Computed values

crystal; system; theory; remark; result
clean monoclinic HfO2(001) surface; "surface Hf atom (bonded to 5 O, and to N of the adsorbate; 0.9 Å below the adsorbate-free surface's top heavy atom) beside intact adsorbed N2O, θ = 0.95 nm⁻²"; PBEsol ΔSCF on r2SCAN+rVV10 geometries; "its lab check passed, but had no case like this; the surface is metastable, as it has a lower form; its calibration, in a metal, may not carry over; less sure for a transition metal in a compound"; binding energy Eb of the hafnium 4f7/2 level with respect to the vacuum level of the surface without adsorbates (calibrated to one measured line) 22.07 eV
Si3N4/Si(001) interface with a nearby nitrogen vacancy; 2.1 Å from interface 1 on the amorphous Si3N4 side; r2SCAN; "one site in one model; one charge is only metastable; the defect moves or rebonds away from this site; the same calculation in HSE06 missed its lab check"; "ε(+1/0) − E_VBM, Si 1.40 eV; ε(+1/-1) − E_VBM, Si 1.19 eV"